* gaseous Ir(acac), name: (acetylacetonato)iridium: binary-encounter-Bethe (BEB) theory on Hartree-Fock orbitals with an ωB97M-V threshold (remark: not checked against measurements; Hartree-Fock's electronic state may differ from DFT's) electron-impact TICS at 50 eV 20.1 Å², electron-impact TICS at 70 eV 21.3 Å², electron-impact TICS at 100 eV 21.0 Å², electron-impact TICS at 200 eV 17.0 Å², electron-impact TICS at 500 eV 10.2 Å², electron-impact TICS at 1000 eV 6.22 Å²
* gas-phase reaction Ru(CO)4(SMe2) → Ru(CO)4 + Me2S: r2SCAN-D4//PBE0-D3(BJ) (remark: this method missed its lab check) reaction enthalpy for bond cleavage at 298 K 118.9 kJ mol⁻¹
* free-standing α-Al₂O₃(101̄0) slab (corundum, R3̄c) with 12 cation layers, indices referred to a 4.8 × 4.8 × 13.0 Å cell, in-plane lattice parameters optimized, as-cut areas used, clean surfaces: r2SCAN+rVV10 (remark: not checked against measurements) average bond length in cation layer 1 from the surface (averaged over both surfaces) 1.801 Å, average bond length in cation layer 2 from the surface (averaged over both surfaces) 1.873 Å, average bond length in cation layer 3 from the surface (averaged over both surfaces) 1.882 Å, average bond length in cation layer 4 from the surface (averaged over both surfaces) 1.888 Å, average bond length in cation layer 5 from the surface (averaged over both surfaces) 1.893 Å, average bond length in cation layer 6 from the surface (averaged over both surfaces) 1.891 Å
* amorphous InGaZnO4 of low density (4.75 g/cm³), O atom (neighbours Ga at 1.84 Å (which has 4 O), Ga at 1.88 Å (4 O), In at 2.25 Å (4 O)), defect-free, quenched sample 3: r2SCAN ΔSCF (remark: not checked against measurements; a learned potential made the glass) O 1s chemical shift in binding energy, referenced to the average of all O sites in the defect-free film 0.62 eV
* I elimination from adsorbed cyclo[C(CH₂CH₃)(SiI₃)CHCHCHCH] to adsorbed cyclo[C(CH₂CH₃)(SiI₂)CHCHCHCH] plus adsorbed I on the Si-terminated CoSi₂(111) surface: harmonic transition-state theory on r2SCAN+rVV10//rev-vdW-DF2 (remark: the same calculation in rev-vdW-DF2 missed its lab check on barriers) log10 k_f(200 °C) in s⁻¹ 9.0, log10 k_f(300 °C) in s⁻¹ 9.7, log10 k_f(400 °C) in s⁻¹ 10.2, common logarithm of the rate constant of the back reaction in s⁻¹ per site, at 300 °C and unit coverages -6.3, reactive sticking coefficient at 300 °C (log10) -2.0
* amorphous In-Ga-Zn-O (In:Ga:Zn = 2:1:1), O atom (bonded to 1 In and 2 Ga; 3.25 Å from the defect) at an O vacancy (charge 0; the missing O was bonded to 3 In; nearest metals In at 1.7 Å, In at 1.9 Å, In at 2.3 Å, In at 3.1 Å and Ga at 3.3 Å): LAK on r2SCAN geometries (remark: such values missed their lab check; a learned potential made the glass) ¹⁷O quadrupolar coupling constant C_Q 3.85 MHz
* SiH₃OC(CH₃)(CHC(CH₃)(O))* → SiH₂OC(CH₃)(CHC(CH₃)(O))* + H* on Rh(111): rev-vdW-DF2 (remark: this method missed its lab check; the path may rise further; the barrier may be far too high, as the path may not begin at the reactant's lowest pose; it probably has a faster way to split; only an estimate, as no saddle converged; a reactant or product has no intact minimum; further bonds break past the saddle) transition-state energy relative to the gas-phase reactant -0.81 eV
* subsurface interstitial O under the Ru/Si-terminated CsCl-type RuSi(110) surface, least strongly bound atom of the O adlayer (5.5 nm⁻², 4 per cell), lowest-energy site at a depth of 2.15 to 4.3 Å, other adatoms remaining on the surface: RPBE on rescaled rev-vdW-DF2 geometries (remark: the same calculation in rev-vdW-DF2 missed its lab check on pure metals; the layer reconstructs the surface, and other reconstructions may be lower) E − E(O on surface) 3.45 eV
* polar o-ZrO₂ with 6.25% of the cations replaced by Co and 3.12% of the O sites left vacant as compensation, cell relaxed to zero stress, single Zr₃₀Co₂O₆₂ SQS, all units switched together via the tetragonal structure: DFT-r2SCAN (remark: not checked against measurements) energy offset of the reversed-polarization state from the starting state, without dopant migration 15.4 meV per formula unit, c-axis spontaneous polarization, half the polarization change on switching 43.0 μC cm⁻²
* gas-phase dissociative ionization e⁻ + Nb(NEt2) → Nb⁺ + NEt2 + 2 e⁻: r2SCAN-D4//ωB97X-D3(BJ) (remark: not checked against measurements; an atom's spin-orbit lowering may be too small) thermodynamic threshold (T = 0 K) 10.36 eV
* In/Y co-substituted wurtzite AlN with cation-site fractions of 12.5% In and 12.5% Y, σ = 0, single SQS configuration, Al₃₆In₆Y₆N₄₈: r2SCAN+rVV10 effective CN of Al 4.0, average bond length of Al 1.909 Å, effective CN of Y 4.0, average bond length of Y 2.204 Å, effective CN of In 4.0, average bond length of In 2.139 Å
* Lu-substituted wurtzite GaN (8.33% cation-site substitution), (0001)-oriented film at -3% biaxial strain, single Ga₄₄Lu₄N₄₈ special quasirandom structure, monodomain: DFT-r2SCAN (remark: the same calculation in r2SCAN+rVV10 missed its lab check) effective thin-film piezoelectric coefficient d33,f (substrate-clamped, along the surface normal) 1.09 pm/V
* gas-phase reaction Si(tBu)F3 → SiF3 + tBu: CCSD(T)//PBE0-D3(BJ) reaction enthalpy for bond cleavage at 298 K 387.1 kJ mol⁻¹
* a-SiO₂ (4.1 OH/nm²), reaction OH* + PhPO3H2 → C6H6O3P* + H2O (PhPO3H2 = phenylphosphonic acid), cell footprint 1.45 nm²: ωB97M-V//r2SCAN+rVV10 (remark: r2SCAN+rVV10 missed its lab check on barriers; one patch of a glass that a learned potential made; the slab has a lower form) activation energy from the adsorbed state 0.90 eV, transition-state energy referenced to the reactants at infinite separation -0.79 eV
* bcc Mo(001) / Al-terminated θ-CuAl2(001) junction, layers listed bottom to top, 4:1 commensurate supercell, up to 2.5% strain, close-packed directions misaligned by 45° between successive crystals: DFT-PBEsol (remark: the same calculation in r2SCAN missed its lab check; an idealized interface) interfacial work of adhesion, CuAl₂ overlayer on Mo 4.61 J m⁻²
* O-covered Ir(111) (0.25 ML, fcc sites, 2×2), O atom (in OH; bonded to H, and to Ir of the surface) of reacted acetic acid (split into C2H3O (on Ir and O) and OH (on Ir)), coverage 0.98 × 10¹⁴ cm⁻²: RPBE ΔSCF on r2SCAN+rVV10 geometries (remark: other products may be lower) oxygen 1s electron binding energy below the Fermi level after calibration against a single experimental peak 529.64 eV